First-principles data

bare W(110) surface, MoO2Cl2 adsorbed on a full inhibitor layer of aniline (bound by aniline → C6H6N* + ½ H2; 2.7 per nm²), 1.48 nm² cell by r2SCAN+rVV10 → d_min(O_molecule–W_surface) 2.04 Å, d_min(Mo_molecule–W_surface) 2.75 Å, precursor Mo height above the top non-hydrogen atom of the undisturbed layer -2.6 Å, net Bader charge of the adsorbed molecule -2.03 e